crystal & symmetry & system & functional & longest distance from Pb to its first shell of neighbours [Å] & strain normal to the (001) plane [%] \\
\hline
Pb$_2$ZrTiO$_6$ (PZT 50/50) & #25 & (001)-plane biaxial strain: -1.6% & GGA-PBEsol & 2.861 & 3.068 \\